DFT results

| formula | space group | functional | unscreened intraband plasma energy [eV] | lowest bare plasma energy over all polarisations [eV] | lowest plasmon excitation energy [eV] | plasmonic quality factor −ε_1/ε_2 at 633 nm | absorptance averaged over the solar spectrum in the opaque limit [%] | T_vis of a 10 nm film [%] |
|---|---|---|---|---|---|---|---|---|
| Bi6ZnBa2 | C2/m, no. 12 | r2SCAN+rVV10 | 4.39 | 3.30 | 10.97 | 0.49 | 33 | 23 |